Calculated properties

tetragonal MoN2Zr (P4/nmm, tetragonal)
functional: SevenNet-0 (machine-learned potential)
formation enthalpy: -0.9 eV/atom

hexagonal SeZn (P63/mmc, hexagonal)
functional: PW91
formation enthalpy: -0.4 eV/atom
expt.: SeZn (F-43m): formation enthalpy = -163 kJ/mol (298 K)

CsCl-type AlRu
functional: SevenNet-0 (machine-learned potential)
formation enthalpy: -0.7 eV/atom
expt.: formation enthalpy = -0.64 eV/atom

cubic Al4PSb3 (P-43m, cubic)
functional: PET-MAD-S 1.6+D3(BJ) (machine-learned potential)
formation enthalpy: -0.3 eV/atom

rhombohedral AgF2H (R-3m, rhombohedral)
functional: GGA-PBEsol
formation enthalpy: -1.3 eV/atom

rhombohedral AsF6Li (R-3, rhombohedral)
functional: SCAN
remark: doubtful: it includes the strain energy of another functional's geometry
formation enthalpy: -2.5 eV/atom

trigonal CHf2N2Ti (P3m1, trigonal)
functional: vdW-DF-cx
remark: doubtful: it includes the strain energy of another functional's geometry
formation enthalpy: -1.8 eV/atom

trigonal Lu2Mg3Sc (P-3m1, trigonal)
functional: GGA-PBEsol
formation enthalpy: 0.0 eV/atom